First-principles data

CsCl-type LiPd
functional: RPBE
calculated band gap: 0.00 eV

Se6 Te2 V3 Zr1 (#6), on the lattice of Hf3ZrSe6Te2
functional: PBE+D3(BJ)
density of states within about 0.4 eV of the Fermi level: 0.695 states/eV per atom
spin polarisation near the Fermi level: 62.50 %
largest spin moment on one atom: 1.523 μB